Simulation summary

thermal ALD of Ir on Ir(111) from Ir(acetylacetonate)(CO)$_{2}$, followed by N$_{2}$H$_{4}$, doses: 10 Pa for 2 s then 100 Pa for 10 s, with 5 s purges, acac: acetylacetonate; a mean-field microkinetic model on r²SCAN+rVV10//rev-vdW-DF2 (worse than guessing on published processes) (remark: this model missed its lab check; the model has no sink for the precursor's carbon, so any that stays limits growth; no growth of Ir, with solid C favoured; that may be false, as this functional puts deposition too far uphill); net Ir growth per cycle at 100 °C: 0.00 atoms/nm²